Simulation summary

CaPdPtIn2 (space group P4/nmm); r2SCAN; hyperbolic bandwidth 0.00 eV; average imaginary part of the interband relative permittivity (800–2500 nm) 45
monoclinic ZrAg₅ (space group C2/m); r2SCAN; hyperbolic bandwidth 0.00 eV; average imaginary part of the interband relative permittivity (800–2500 nm) 38
Sr3In3Ga8 (space group Immm); r2SCAN; hyperbolic bandwidth 0.00 eV; average imaginary part of the interband relative permittivity (800–2500 nm) 48
SrLa2Te3 (space group P-3m1); r²SCAN+rVV10; hyperbolic bandwidth 0.47 eV; average imaginary part of the interband relative permittivity (800–2500 nm) 10
tetragonal Hf₃ZrMn₂ (space group P4/mmm); r2SCAN; hyperbolic bandwidth 0.00 eV; average imaginary part of the interband relative permittivity (800–2500 nm) 48
tetragonal Ca₂IrPt₃Ge₄ (space group P4̄m2); r2SCAN; hyperbolic bandwidth 0.00 eV; average imaginary part of the interband relative permittivity (800–2500 nm) 37
Sr2Pd4Zn3In (space group P-4m2); r2SCAN; hyperbolic bandwidth 0.00 eV; average imaginary part of the interband relative permittivity (800–2500 nm) 42
Au7InGe2 (space group I4/mmm); r2SCAN; hyperbolic bandwidth 0.00 eV; average imaginary part of the interband relative permittivity (800–2500 nm) 36
monoclinic MgGa₂Al₂ (space group C2/c); r2SCAN; hyperbolic bandwidth 0.00 eV; average imaginary part of the interband relative permittivity (800–2500 nm) 108
orthorhombic Sr₂PdZn₂ (space group Amm2); r2SCAN; hyperbolic bandwidth 0.00 eV; average imaginary part of the interband relative permittivity (800–2500 nm) 30
tetragonal SrRhPdSb₂ (space group P4/nmm); r2SCAN; hyperbolic bandwidth 0.00 eV; average imaginary part of the interband relative permittivity (800–2500 nm) 29
tetragonal La₂CuIn₈ (space group P4/mmm); r2SCAN; hyperbolic bandwidth 0.00 eV; average imaginary part of the interband relative permittivity (800–2500 nm) 49